* RuAl (ruthenium aluminide) in No. 221, [001] step on the (110) surface, (210) vicinal model, 6.3 Å terrace width, non-reconstructed one-layer step, energetically preferred edge termination in PBEsol halfway between the chemical potential limits, 8-coordinate Al as its lowest-coordinated atom, aluminum surplus of 0.5 atoms per edge repeat referenced to crystal and terraces: RPBE on rescaled PBEsol geometries (remark: such dipoles came out smaller than the few measured ones) step-edge dipole p_step per unit cell along the step (positive if the work function drops) 0.224 D
* Cu in Fm-3m, A step (close-packed, with a square microfacet) on the (111) surface, unreconstructed, one layer high, from the vicinal (112) surface with terraces 5.8 Å wide: r2SCAN+rVV10 on rescaled PBEsol geometries (remark: such dipoles came out smaller than the few measured ones) step-edge dipole p_step per unit cell along the step (positive if the work function drops) 0.125 D
* TiN in Fm-3m, A step (close-packed, with a square microfacet) on the N-ended (111) surface, unreconstructed, one layer high, from the vicinal (223) surface with terraces 12.0 Å wide, second lowest-energy edge termination in PBEsol at midway chemical potentials, whose least coordinated atom is Ti with 3 neighbours, with 1.3 fewer N atoms per period than the crystal and its terraces would have: r2SCAN+rVV10 on rescaled PBEsol geometries (remark: run without spin, though a magnetic state lies lower; such dipoles came out smaller than the few measured ones) step-edge dipole p_step per unit cell along the step (positive if the work function drops) 2.184 D
* Mo (molybdenum) in No. 229, step along the [01-1] direction, of the type produced by an offcut toward (111), on the (211)-oriented surface, no reconstruction, monolayer-high, from the (433) vicinal surface with 6.3 Å wide terraces: LDA on rescaled PBEsol geometries (remark: such dipoles came out smaller than the few measured ones) step-edge dipole p_step per unit cell along the step (positive if the work function drops) 0.121 D
* Ru (ruthenium metal) in No. 194, [0001] step on the (10-10) surface, (4-1-30) vicinal slab, no reconstruction, step height 1 layer, terrace width 9.4 Å, short first interlayer spacing on the terrace, lowest-energy step-edge termination (PBEsol), minimum coordination number 7 at Ru: DFT-PBEsol (remark: such dipoles came out smaller than the few measured ones) step-edge dipole p_step per unit cell along the step (positive if the work function drops) 0.227 D
* Rh in Fm-3m, open step along [11-2] on the (111) surface, unreconstructed, one layer high, from the vicinal (132) surface with terraces 5.3 Å wide: LDA on rescaled PBEsol geometries (remark: such dipoles came out smaller than the few measured ones) step-edge dipole p_step per unit cell along the step (positive if the work function drops) 0.329 D
* NiAl in Pm-3m, step along [1-10] on the (110) surface, unreconstructed, one layer high, from the vicinal (3 3 -1) surface with terraces 8.6 Å wide, lowest-energy edge termination in PBEsol at midway chemical potentials, whose least coordinated atom is Al with 7 neighbours, with 0.5 more Al atoms per period than the crystal and its terraces would have: RPBE on rescaled PBEsol geometries (remark: such dipoles came out smaller than the few measured ones) step-edge dipole p_step per unit cell along the step (positive if the work function drops) 0.177 D
* Ir (iridium) in No. 225, B step edge (close-packed, triangular microfacet) on the (111) face, no reconstruction, monolayer-high, from the (775) vicinal surface with 14.9 Å wide terraces: r2SCAN+rVV10 on rescaled PBEsol geometries (remark: such dipoles came out smaller than the few measured ones) step-edge dipole p_step per unit cell along the step (positive if the work function drops) 0.223 D
* MoSi2 (molybdenum disilicide), [1-11] step on the (110) surface, C11b structure, unreconstructed, one layer high, from the vicinal (3 2 -1) surface with terraces 9.8 Å wide, third lowest-energy edge termination in PBEsol at midway chemical potentials, whose least coordinated atom is Mo with 5 neighbours, with 1 fewer Si atom per period than the crystal and its terraces would have: RPBE on rescaled PBEsol geometries (remark: such dipoles came out smaller than the few measured ones) step-edge dipole p_step per unit cell along the step (positive if the work function drops) 0.430 D